Formula  Symmetry  Case  Method  Remark  Spin-resolved residual resistivity for spin aligned with the starting magnetization [μΩ cm]  Spin-down residual resistivity (spin antiparallel to the initial moments) [μΩ cm]
Ni3Al  Pm-3m  antisite disorder, long-range order parameter 0.74, where 1 is ordered and 0 random, begun with parallel moments, atoms at rest, averaged over directions  PBEsol + Kubo-Greenwood  not checked against measurements; spin-orbit coupling, which is left out, would probably raise it; functionals differ widely on it; any ferromagnetism of this host is weak, and may not be real  130  180